First-principles data

K2Na(CO3)(HCO3)·2H2O (space group Pnma) was studied in r²SCAN + spin-orbit coupling, where its r2SCAN Eg w/ SOC equals 5.13 eV.

SnGa₂Ca₂ (space group Cmmm, No. 65) was studied in r2SCAN meta-GGA, where its mean net atomic charge of Ca from Bader analysis equals 1.32 e, its mean net atomic charge of Ga from Bader analysis equals -0.74 e and its mean net atomic charge of Sn from Bader analysis equals -1.16 e.

Within r²SCAN + spin-orbit coupling, C₁₆H₁₄CuIN₂S₃ (space group P-1, No. 2) is found to have a spin-splitting energy ΔE (VB) of 0.00 meV, a coefficient α of the SOC-induced valence-band spin splitting of 0.00 eV Å, a spin splitting ΔCB of 0.00 meV and a SOC-induced spin-splitting parameter α (conduction band) of 0.00 eV Å.

Within r2SCAN meta-GGA, HfIrSn (space group P-62m) is found to have an E_f of -0.75 eV/atom.

Within r²SCAN+U+rVV10, CoMoPoO6 (space group P21212) is found to have a net spin moment of 0.00 μB per atom.

Within r2SCAN meta-GGA, Mn2Ta9S6 (space group P-62m) is found to have a N(EF) including spin-orbit coupling of 0.45 per eV per atom and a cohesive energy including spin-orbit coupling of 6.16 eV/atom.

Cu8Zn2Ga (space group C2/m) was studied in r2SCAN meta-GGA, where its modulus of rigidity equals 44.7 GPa, its E equals 122 GPa, its Poisson ratio (ν) equals 0.36, its volumetric mass density equals 8.88 g/cc, its bulk modulus equals 147 GPa and its universal elastic anisotropy index equals 4.0.

AlW (space group Fd-3m, No. 227) was studied in r2SCAN meta-GGA, where its number of electrons in occupied 5d states per W atom equals 5.2, its W 5d-band center vs. EF (occupied states) equals -2.55 eV, its number of electrons in occupied 3p states per Al atom equals 2.2 and its Al 3p-band center vs. EF (occupied states) equals -4.25 eV.

Within r2SCAN meta-GGA, Rh₅Mo (space group Cmmm, No. 65) is found to have a σ_abs/V for a small spherical nanoparticle in water at λ = 400–700 nm of 6.2 μm²/μm³ and a σ_abs/V for a small spherical nanoparticle in water at λ = 700–1350 nm of 1.8 μm²/μm³.

Within r2SCAN meta-GGA, Ir₅Hf₃B₂ (space group P4/mbm, No. 127) is found to have a N(EF) including spin-orbit coupling of 0.25 per eV per atom and a cohesive energy including spin-orbit coupling of 7.12 eV/atom.

Within HSE06 hybrid DFT, KPbCo2Cl8 (space group R-3) is found to have a theoretical E_gap of 0.00 eV.

Sn₂Cr (space group Fddd, No. 70) was studied in r2SCAN meta-GGA, where its Curie–Weiss temperature equals -895 K.

Within r2SCAN meta-GGA, NbVB4 (space group P6/mmm) is found to have an E_f of -0.75 eV/atom.

Within r2SCAN meta-GGA, TcCs₃H₈ (space group I-42m, No. 121) is found to have a modulus of rigidity of 8.8 GPa, an E of 23.3 GPa, a Poisson ratio (ν) of 0.32, a volumetric mass density of 4.10 g/cc, a bulk modulus of 21.7 GPa and a universal elastic anisotropy index of 1.2.

ZnAgBa₂ (space group Amm2, No. 38) was studied in r2SCAN meta-GGA, where its single-crystal elastic constant C44 equals 10.0 GPa, its single-crystal elastic constant C55 equals 10.1 GPa and its single-crystal elastic constant C66 equals 7.2 GPa.

AgPt₂Rh (space group P4/mmm, No. 123) was studied in r2SCAN meta-GGA, where its Re(ε) at 633 nm equals -17 and its imaginary dielectric function ε2(633 nm) equals 25.